{"formula": "In8ZnAg3 (1 1 1) surface", "sg": "Pm-3m, no. 221", "case": "thickness t = 11.3 Å", "xc": "HSE", "theoretical band-gap energy [eV]": 0.00}
{"formula": "Sc4GaC2Sb", "sg": "P-6m2", "case": "(11-20) surface, 8.3 Å film", "xc": "GGA-PBEsol", "vacuum work function [eV]": 2.94}
{"formula": "Mo2W2SSe7", "sg": "P3m1, no. 156", "case": "Ta on the W site (site 2 of 2), 1 out of 6", "xc": "r2SCAN+rVV10", "unit cell dimension a [Å]": 3.306, "length of lattice vector c [Å]": 26.00, "average distance from the impurity site to the 6 nearest atoms [Å]": 2.564, "volumetric strain based on volume per atom [%]": 0.589}
{"formula": "Bi3SbSe4Cl4", "sg": "Cm, no. 8", "xc": "r2SCAN+D3(BJ)", "ε(0)": 27.3}
{"formula": "NiAg2Cu4", "sg": "I4mm", "case": "(100) surface, 5.5 Å film", "xc": "LDA", "remark": "doubtful: the cells may differ in a second way, such as a distortion that only some of them made, so their differences needn't come from the stated change", "vacuum work function [eV]": 4.64}
{"formula": "SiGe", "sg": "C2", "case": "(100) surface, 7.9 Å film, hydrogen-capped", "xc": "GGA-PBEsol", "ionisation energy [eV]": 5.05}
{"formula": "YSc5S6", "sg": "C2/m", "xc": "BEEF-vdW", "remark": "doubtful: it includes the strain energy of another functional's geometry", "formation energy from the elements [eV atom⁻¹]": -1.92}
{"formula": "MoTi2 (0 0 1) surface", "sg": "I4/mmm, no. 139", "case": "thickness t = 14.1 Å", "xc": "r²SCAN", "near-Fermi-level density of states (DOS, window half-width ≈ 0.2 eV) [states/eV per atom]": 1.520}
{"formula": "Ag4Cu3", "sg": "C2/m", "case": "(001) surface, 15.1 Å film", "xc": "HSE", "theoretical band-gap energy [eV]": 0.00}
{"formula": "PtCoIr2 (1 1 0) surface", "sg": "P4mm, no. 99", "case": "thickness t = 7.6 Å", "xc": "GGA-PBEsol", "vacuum work function [eV]": 5.47}
{"formula": "Ga2TeSe4", "sg": "I4/m, no. 87", "xc": "HSE", "theoretical band-gap energy [eV]": 2.29}
{"formula": "Sn4Au3 (1 0 0) surface", "sg": "C2/m, no. 12", "case": "thickness t = 3.8 Å", "xc": "HSEsol", "near-Fermi-level density of states (DOS, window half-width ≈ 0.2 eV) [states/eV per atom]": 0.545}
{"formula": "1T-niobium(IV) telluride", "case": "Bi on the Te site, 25% Bi-doped", "xc": "optB86b-vdW", "near-Fermi-level density of states (DOS, window half-width ≈ 0.4 eV) [states/eV per atom]": 0.691}
{"formula": "Al8RhY2", "sg": "P4/mmm, no. 123", "case": "neutral vacancy on the Al sublattice (site 1 of 3), 33-atom supercell, elemental reference states", "xc": "PET-MAD-S 1.6 (machine-learned potential)", "defect formation energy [eV]": 1.34}
{"formula": "Pd3S", "sg": "Cmcm", "case": "P substituting for S, 25% P", "xc": "r²SCAN", "unit cell dimension a [Å]": 7.326, "lattice constant b [Å]": 5.363, "length of lattice vector c [Å]": 6.413, "average distance from the impurity site to the 6 nearest atoms [Å]": 2.312, "volumetric strain based on volume per atom [%]": -0.206}
{"formula": "ThCrS3", "sg": "Pnma", "case": "(001) surface, 11.7 Å film", "xc": "HSE", "remark": "not the ground state; doubtful", "conduction band minimum below the vacuum level [eV]": 3.74}